Tl2HfSe3 [P21/m, no. 11]
functional: r2SCAN+rVV10
thallium 6s occupation number per atom: 1.9
barycentre of the filled part of the Tl 6s band referenced to the valence band edge Ev: -5.04 eV
thallium 6p occupation number per atom: 1.0
hafnium 5d occupation number per atom: 2.6
selenium 4p occupation number per atom: 4.6
barycentre of the filled part of the Se 4p band referenced to the valence band edge Ev: -2.91 eV

CoGaAlS4 [P4122, no. 91]
functional: r2SCAN meta-GGA
sulfur 3p occupation number per atom: 4.7
barycentre of the filled part of the S 3p band referenced to the valence band edge Ev: -3.27 eV

Zr4RhZn3 [P4/mmm, no. 123]
functional: r2SCAN meta-GGA
zirconium 4d occupation number per atom: 3.4
occupied Zr 4d band center relative to the Fermi level: -2.07 eV
rhodium 4d occupation number per atom: 8.3
occupied Rh 4d band center relative to the Fermi level: -3.18 eV
zinc 3d occupation number per atom: 9.9
occupied Zn 3d band center relative to the Fermi level: -7.40 eV

SrCaCu3 [Cmcm]
functional: r2SCAN meta-GGA
copper 3d occupation number per atom: 9.9
occupied Cu 3d band center relative to the Fermi level: -2.96 eV

La2Mn2C2N [C2/m, no. 12]
functional: r2SCAN meta-GGA
lanthanum 5d occupation number per atom: 1.9
occupied La 5d band center relative to the Fermi level: -3.05 eV
lanthanum 4f occupation number per atom: 0.2
occupied La 4f band center relative to the Fermi level: -2.14 eV
manganese 3d occupation number per atom: 5.5
occupied Mn 3d band center relative to the Fermi level: -2.92 eV

TiNbSb [Pnma, no. 62]
functional: r2SCAN meta-GGA
titanium 3d occupation number per atom: 3.0
occupied Ti 3d band center relative to the Fermi level: -1.77 eV
niobium 4d occupation number per atom: 4.5
occupied Nb 4d band center relative to the Fermi level: -2.28 eV
antimony 5s occupation number per atom: 1.4
occupied Sb 5s band center relative to the Fermi level: -10.70 eV

ScZrNiPt [F-43m, no. 216]
functional: r2SCAN meta-GGA
platinum 5d occupation number per atom: 8.9
occupied Pt 5d band center relative to the Fermi level: -4.34 eV

Cs2HgCl4 [Pnma]
functional: r2SCAN+rVV10
cesium 5p occupation number per atom: 6.0
barycentre of the filled part of the Cs 5p band referenced to the valence band edge Ev: -6.27 eV
mercury 5d occupation number per atom: 10
barycentre of the filled part of the Hg 5d band referenced to the valence band edge Ev: -5.20 eV
chlorine 3p occupation number per atom: 5.7
barycentre of the filled part of the Cl 3p band referenced to the valence band edge Ev: -1.14 eV

MgGaAlTe2Se2 [P1, no. 1]
functional: r2SCAN+rVV10
tellurium 5p occupation number per atom: 4.5
barycentre of the filled part of the Te 5p band referenced to the valence band edge Ev: -1.80 eV
selenium 4p occupation number per atom: 4.7
barycentre of the filled part of the Se 4p band referenced to the valence band edge Ev: -2.43 eV

RuAsO4 [I41md, no. 109]
functional: r2SCAN meta-GGA
oxygen 2p occupation number per atom: 4.8
occupied O 2p band center relative to the Fermi level: -5.50 eV

ScFe3Ge2 [P6/mmm, no. 191]
functional: r2SCAN meta-GGA
scandium 3d occupation number per atom: 1.9
occupied Sc 3d band center relative to the Fermi level: -1.87 eV
iron 3d occupation number per atom: 6.8
occupied Fe 3d band center relative to the Fermi level: -2.64 eV
germanium 4s occupation number per atom: 1.4
occupied Ge 4s band center relative to the Fermi level: -9.65 eV

Ti4AgBi [Cmmm, no. 65]
functional: r2SCAN meta-GGA
titanium 3d occupation number per atom: 2.9
occupied Ti 3d band center relative to the Fermi level: -1.35 eV
silver 4d occupation number per atom: 9.7
occupied Ag 4d band center relative to the Fermi level: -5.36 eV
bismuth 6s occupation number per atom: 1.7
occupied Bi 6s band center relative to the Fermi level: -12.16 eV

Tl2B4O7 [P-1, no. 2]
functional: r2SCAN meta-GGA
thallium 6s occupation number per atom: 1.8
barycentre of the filled part of the Tl 6s band referenced to the valence band edge Ev: -2.82 eV
thallium 6p occupation number per atom: 0.6
barycentre of the filled part of the Tl 6p band referenced to the valence band edge Ev: -2.59 eV
boron 2p occupation number per atom: 1.1
barycentre of the filled part of the B 2p band referenced to the valence band edge Ev: -5.68 eV

Ba2Pt3CuZn4 [P-4m2]
functional: r2SCAN meta-GGA
barium 5p occupation number per atom: 6.0
occupied Ba 5p band center relative to the Fermi level: -13.40 eV
platinum 5d occupation number per atom: 9.5
occupied Pt 5d band center relative to the Fermi level: -2.96 eV
copper 3d occupation number per atom: 9.9
occupied Cu 3d band center relative to the Fermi level: -2.92 eV

RbNaHfBr6 [P-31c]
functional: r2SCAN+rVV10
rubidium 4p occupation number per atom: 6.0
barycentre of the filled part of the Rb 4p band referenced to the valence band edge Ev: -8.90 eV
hafnium 5d occupation number per atom: 2.5
bromine 4p occupation number per atom: 5.5
barycentre of the filled part of the Br 4p band referenced to the valence band edge Ev: -1.13 eV

Eu5Ge3 [I4/mcm]
functional: r2SCAN meta-GGA
europium 5d occupation number per atom: 1.5
occupied Eu 5d band center relative to the Fermi level: -1.92 eV
europium 4f occupation number per atom: 6.8
occupied Eu 4f band center relative to the Fermi level: -0.36 eV
germanium 4s occupation number per atom: 1.3
occupied Ge 4s band center relative to the Fermi level: -7.73 eV

HfNi5 [F-43m, no. 216]
functional: r2SCAN meta-GGA
hafnium 5d occupation number per atom: 3.3
occupied Hf 5d band center relative to the Fermi level: -2.87 eV
nickel 3d occupation number per atom: 8.8
occupied Ni 3d band center relative to the Fermi level: -2.05 eV

TlAg3Cl2F6 [C2/m]
functional: r2SCAN meta-GGA
thallium 6s occupation number per atom: 0.7
barycentre of the filled part of the Tl 6s band referenced to the valence band edge Ev: -6.19 eV
thallium 6p occupation number per atom: 0.5
barycentre of the filled part of the Tl 6p band referenced to the valence band edge Ev: -4.05 eV
silver 4d occupation number per atom: 9.6
barycentre of the filled part of the Ag 4d band referenced to the valence band edge Ev: -2.46 eV

La2Fe2I [P63/mmc, no. 194]
functional: r2SCAN+rVV10
iodine 5p occupation number per atom: 5.2
occupied I 5p band center relative to the Fermi level: -4.90 eV

Ho2NiSn6 [Cmmm, no. 65]
functional: r2SCAN meta-GGA
tin 5p occupation number per atom: 2.7
occupied Sn 5p band center relative to the Fermi level: -3.09 eV

ScAgGe [Pnma]
functional: r2SCAN meta-GGA
scandium 3d occupation number per atom: 1.8
occupied Sc 3d band center relative to the Fermi level: -2.26 eV
silver 4d occupation number per atom: 9.7
occupied Ag 4d band center relative to the Fermi level: -5.73 eV
germanium 4s occupation number per atom: 1.5
occupied Ge 4s band center relative to the Fermi level: -9.21 eV

BaCuZn2F8 [P-1, no. 2]
functional: r2SCAN+U
fluorine 2p occupation number per atom: 5.8
barycentre of the filled part of the F 2p band referenced to the valence band edge Ev: -2.76 eV

Sc2AgSn4 [I4/mmm, no. 139]
functional: r2SCAN meta-GGA
scandium 3d occupation number per atom: 1.9
occupied Sc 3d band center relative to the Fermi level: -1.96 eV
silver 4d occupation number per atom: 9.8
occupied Ag 4d band center relative to the Fermi level: -5.31 eV
tin 5s occupation number per atom: 1.5
occupied Sn 5s band center relative to the Fermi level: -7.55 eV

La6IrSe3S2 [C2/m, no. 12]
functional: r2SCAN+rVV10
selenium 4p occupation number per atom: 4.5
occupied Se 4p band center relative to the Fermi level: -4.16 eV
sulfur 3p occupation number per atom: 4.5
occupied S 3p band center relative to the Fermi level: -4.59 eV